Simulation summary

Q: What does PBE+D3(BJ) give for W2MoReSe8 [Pm] (-2.4% uniaxial strain along [100])?
A: The density of states within about 0.4 eV of the Fermi level is 0.294 states/eV per atom, the energy relative to the unstrained cell is 6.926 meV/atom and the uniaxial stress, positive in tension is -4.463 GPa.

Q: What does GGA-PBEsol give for ScGaAlN₃ [I4mm, #107] (-2% isotropic strain within the (001) plane) (remark: without LO-TO splitting)?
A: The highest zone-center phonon is 692 cm⁻¹.

Q: What does PET-OMat-S (machine-learned potential) give for Mg₅S₂Se₂Te [R3m, #160] (remark: without LO-TO splitting)?
A: The highest zone-center phonon is 374 cm⁻¹.

Task: estimate the GGA-PBEsol result for BaGaGeH [P3m1, #156] (remark: doubtful: it includes the strain energy of another functional's geometry).
Answer: formation energy -0.6 eV per atom

Q: What does GGA-PBE give for LaAgTi₂O₆ [P4/mmm, #123]?
A: The formation energy is -2.7 eV per atom.

Q: What does GGA-PBE give for Ca₂Au₃Sb₃O₈ [R32, #155]?
A: The formation energy is -1.0 eV per atom.

Task: estimate the DFT-LDA result for CdZnTe2 [R3m] (-2.25% biaxial strain in the (0001) plane).
Answer: strain normal to the (0001) plane 1.686 %

Task: estimate the GGA-PBEsol result for BaCoFeAs2 [I-4m2].
Answer: formation energy -0.6 eV per atom